DFT results

With VASP (PBEsol with hybrid band edges), we obtain for GaSb, doped with 10^20.02 cm⁻³ Zn, grown at 700 °C with anion share 0.95 and 10^−1 bar of hydrogen, annealed at 400 °C a log10 of the p-type carrier density in 1/cm³ of 20.02, an acceptor binding energy of 0.0107 eV and a supersaturation Δμ of -0.288 eV.
Calculations on Ca2 S4 Zr1 in Imma with r2SCAN yield an E_form of -2.1 eV atom⁻¹.
Calculations on La1 Na1 in P-3m1 with r2SCAN yield an atomic volume of 37 A^3/atom.
With HSE06+D3, we obtain for K1 Li1 Nb2 O6 in P4mm a calculated min. direct gap of 3.16 eV, a ρ of 4.37 g/cm³ and a decomposition energy ΔEd (compound minus competing phases) of 83 meV per atom.